First-principles data

gas-phase reaction WOBr4 + NH3 → WOBr3(NH2) + HBr by PBE0-D3(BJ) (remark: not checked against measurements) -> reaction enthalpy at 298 K 27.0 kJ/mol, reaction entropy at 298 K and 1 bar 15 J/(mol K)
Ru (ruthenium) in P6_3/mmc, slip by 1/3[-12-10] on (10-10), under 2% compressive biaxial strain in the plane by RPBE on r2SCAN geometries (remark: not checked against measurements) -> unstable stacking fault energy (also relaxed sideways) 958 mJ/m²
a-InGaZnO (In:Ga:Zn = 1:3:2), In atom (bonded to 5 O; to 6 O without the defect; 2.58 Å from the defect) at an O vacancy holding one H (charge +1; as H on metal; the missing O was bonded to 1 In, 1 Ga and 1 Zn; nearest metals Zn at 1.7 Å, Ga at 2.0 Å, In at 2.6 Å, Ga at 3.1 Å and Ga at 3.2 Å) by DFT (r2SCAN) (remark: such values missed their lab check, which had only other elements; a learned potential made the glass) -> quadrupole coupling C_Q of ¹¹⁵In -148 MHz, field-gradient asymmetry η 0.17
an isolated pair of neutral Mo and Sn atoms, lowest electronic state found, spin-unrestricted by scalar-relativistic ωB97M-V (remark: unlike r2SCAN's) -> net number of unpaired spins (0.4 Å apart) 2, net number of unpaired spins (0.45 Å apart) 2, net number of unpaired spins (1.4 Å apart) 0.00, net number of unpaired spins (1.5 Å apart) 2
reduced-density amorphous InGaZnO4 (ρ = 5.53 g cm⁻³), O atom (bonded to 3 In and 1 Zn at 2.02 to 2.30 Å), defect-free, quenched sample 7 by DFT (r2SCAN) (remark: such values missed their lab check; a learned potential made the glass) -> quadrupole coupling C_Q of ¹⁷O 2.01 MHz, field-gradient asymmetry η 0.37
In-substituted wurtzite AlN (4.17% cation-site substitution), stress-free, one quasi-random Al46In2N48 cell, single domain by hybrid DFT (HSE06) (remark: not checked against measurements) -> elastic constant C11 396 GPa, elastic constant C12 139 GPa, elastic constant C13 109 GPa, elastic constant C33 376 GPa, elastic constant C44 118 GPa
splitting of chemisorbed SiF3CH3 into adsorbed SiF2CH3 and a fluorine adatom on Si-terminated MoSi2(112) with the tetragonal structure by harmonic transition-state theory on r2SCAN+rVV10//rev-vdW-DF2 (remark: the same calculation in rev-vdW-DF2 missed its lab check on barriers) -> log10 of the forward rate constant in s⁻¹ (200 °C) 1.8, log10 of the forward rate constant in s⁻¹ (300 °C) 3.6, log10 of the forward rate constant in s⁻¹ (400 °C) 4.8, log10 of the backward rate constant in s⁻¹ (300 °C, per site at unit coverages) -3.1, log10 of the reaction probability per collision from the gas (300 °C) -9.3
BN (boron nitride) in F-43m, in tension along [111], other stresses relaxed by RPBE (remark: not checked against measurements) -> engineering tensile strain at the peak stress 9.6 %
H-saturated Si(100)-2×1 (two H per dimer, one on each Si), band of the C-H stretch of CH2 bonded to C and N (the higher in wavenumber of 2 such; one mode per cell) at the reacting site after the step Si-H* + Hf(NEtMe)4 → Si-NEtMe* + HfH(NEtMe)3, 1.2 nm² cell by DFT (PBEsol) (remark: the product may have lower forms) -> mean length of the stretching bonds 1.110 Å
alpha-quartz silica in P3_221, H_i defect, net spin 0 μB at charge +1 and 1 μB at charge 0 by HISS (remark: one charge is never the lowest (negative U)) -> mass-weighted displacement ΔQ between the charge states (+1/0) 4.50 amu^½ Å, largest displacement of an atom between the charge states (+1/0) 1.55 Å
P substituting for one Rh atom at a depth of 4.3 Å in Al/Rh-terminated RhAl(110) by rev-vdW-DF2 -> height of P above the clean surface's top atoms -3.90 Å, displacement of P from the lattice site 0.52 Å, distance from P to the nearest Al 2.43 Å, distance from P to the nearest Rh 2.60 Å, Bader charge of P -1.20 e, largest displacement of a host atom 0.33 Å
clean TiN(100), reaction [C2H3O2]* + Ru(chd)(CO)3 → [C2H3O2]Ru(chd)(CO)2* + CO (Ru(chd)(CO)3 = tricarbonyl(1,3-cyclohexadiene)ruthenium) at a full inhibitor layer of acetic acid (bound by AcOH → C2H3O2* + ½ H2; 5.6 per nm²), 1.78 nm² cell, gas at 10 Pa by transition-state theory on optB88-vdW//r2SCAN+rVV10 (remark: not checked against measurements; from a constrained structure, not a true saddle; its electronic state is in doubt; the final products' energy is unknown; with estimated vibrations) -> log10 of the net rate per site in s⁻¹, ignoring competing reactions (150 °C) -45.5, log10 of the net rate per site in s⁻¹, ignoring competing reactions (250 °C) -37.4, log10 of the net rate per site in s⁻¹, ignoring competing reactions (350 °C) -31.8
the reaction Mo(CH2CHCH2)* → Mo* + CH2CHCH2* on Mo(321) by rev-vdW-DF2 (remark: the barrier may be too low, as DFT didn't follow the whole path) -> Mo-C distance in the transition state (breaking bond) 2.86 Å, magnitude of the transition state's imaginary frequency (rigid slab) 40 cm-1, net Bader charge on the adsorbate in the transition state -0.82 e, zero-point correction to the forward barrier -0.02 eV
clean Al(111), Ru atom (in C8H10O2Ru; bonded to 6 C, and to 3 Al of the surface) of the adsorbed product of the step Ru(dmbd)(CO)3 → Ru(dmbd)(CO)2* + CO* (dmbd = 2,3-dimethylbutadiene), coverage 0.91 per nm² by r2SCAN ΔSCF on r2SCAN+rVV10 geometries (remark: its lab check passed, but had no case like this; its calibration, in a metal, may not carry over; the product may have lower forms; less sure for a transition metal in a compound) -> core-level Ru 3d5/2 binding energy (from the Fermi level, calibrated to one measured line) 281.11 eV
amorphous Al2O3 with 7.2 OH per nm², HfCl4 adsorbed on a full inhibitor layer of acetylacetone (enol) (bound by Hacac + OH* → C5H7O2* + H2O; 3.6 per nm²), 1.11 nm² cell by transition-state theory on HSE06-D3(BJ)//r2SCAN+rVV10 (remark: not checked against measurements; one patch of a glass that a learned potential made; the slab has a lower form; with estimated vibrations) -> Arrhenius activation energy of molecular desorption (250 °C) 1.61 eV, log10 of the rate constant of molecular desorption in s⁻¹ (150 °C) -2.1, log10 of the rate constant of molecular desorption in s⁻¹ (250 °C) 1.6, log10 of the rate constant of molecular desorption in s⁻¹ (350 °C) 4.0
a Ge dangling bond (backed by two Ge and one O) with added Cl near the interface of SiO2 on Ge(001), 0.6 Å into the Ge from interface 1 by hybrid DFT (HSE06) (remark: one site in one model; the site was built around H, so may be tight; a lower structure may be missing; not checked against measurements) -> passivation reaction energy (negative if exothermic) exchanging atoms with Cl2 molecules (Fermi level at mid-gap of Ge) -1.09 eV, passivation reaction energy (negative if exothermic) from HCl, releasing 1/2 H2 (Fermi level at mid-gap of Ge) -0.11 eV
monolayer HfSe2 on monolayer ZrSe2 in antiparallel AbC BaC stacking, sites lettered from the bottom, anions in capitals, strained to a common lattice by r2SCAN+rVV10 (remark: not checked against measurements) -> valence band maximum relative to the vacuum above (at Γ) -5.939 eV, share of the valence band maximum on layer 1 from the bottom 44 %, share of the valence band maximum on layer 2 from the bottom 56 %, conduction band minimum relative to the vacuum above (at M) -5.222 eV, share of the conduction band minimum on layer 1 from the bottom 99 %, share of the conduction band minimum on layer 2 from the bottom 1 %
shorted MIM capacitor with a wurtzite Al0.67Sc0.33N(0001) dielectric and Ta(110) electrodes, 8 cation planes thick, ordered alloy with zigzag chains of the rarer cation, bcc Ta strained to fit the film, single domain by PBEsol on r2SCAN+rVV10 geometries (remark: not checked against measurements; the electrode is strained by up to 5.2%; an interface reacted) -> out-of-plane electric field in the film (negative if it opposes the polarization) 0.4 MV/cm
CuAu-I ordered In0.5Ga0.5As in P-4m2, Al_i defect, an ordered alloy, in the lowest form on its migration path by DFT (r2SCAN) (remark: not checked against measurements) -> lowest principal value of the elastic dipole (positive if it expands the crystal) (charge +3, Fermi level at the valence band top) 7.0 eV, middle principal value of the elastic dipole (positive if it expands the crystal) (charge +3, Fermi level at the valence band top) 13.5 eV, highest principal value of the elastic dipole (positive if it expands the crystal) (charge +3, Fermi level at the valence band top) 13.5 eV
rhombohedral yttrium oxyfluoride in R-3m, Ta_i defect by r2SCAN with HSE06 band edges (remark: a lower state may be missing; spin-orbit coupling matters here, and is left out; less sure for a partly filled d or f shell; an unsure finite-size correction; the host's gap may be too narrow) -> transition level above valence band (+5/+3) 2.39 eV, transition level below conduction band (+5/+3) 4.25 eV, transition level above valence band (+3/+2) 3.55 eV, transition level below conduction band (+3/+2) 3.09 eV
isolated neutral C–In atom pair, lowest electronic state found, relative to the separate atoms by scalar-relativistic LDA (remark: not checked against measurements) -> interaction energy (0.45 Å apart) 838.8 eV, interaction energy (0.5 Å apart) 626.1 eV, interaction energy (0.6 Å apart) 350.9 eV, interaction energy (0.7 Å apart) 201.1 eV, interaction energy (0.8 Å apart) 119.6 eV, interaction energy (0.9 Å apart) 73.43 eV
one Hf atom on free-standing pristine monolayer 1T-TiS2, where it lands by r2SCAN+rVV10 (remark: the spin state depends on the k-mesh) -> Hirshfeld moment of Hf 0.48 μB, net spin moment 2.62 μB
freestanding (100)-oriented tetragonal ZrO2 (P42/nmc) thin film with a thickness of 8 cation layers, indexed on a 3.6 × 3.6 × 5.2 Å cell, at -1.5% biaxial strain, bare by r2SCAN+rVV10 (remark: not checked against measurements; the film left that phase as it relaxed, and what it became depends on the search) -> excess stress per face along the cell's 5.13 Å edge (positive if tensile) -6.12 N/m, excess stress per face perpendicular to the cell's 5.13 Å edge (positive if tensile) 8.96 N/m, magnitude of the shear excess stress per face along the cell's 5.13 Å edge 0.04 N/m
Σ3 (111)[1-10] symmetric tilt grain boundary in bcc W, pulled along its normal at 0 K with the lateral lattice held, 30-site bicrystal 4.5 Å across at its narrowest with boundaries 14 Å apart, 520 eV cutoff, strain counted from the clean bicrystal's length, tension positive by DFT (r2SCAN) (remark: not fully relaxed) -> normal stress (at 24% strain) 29.9 GPa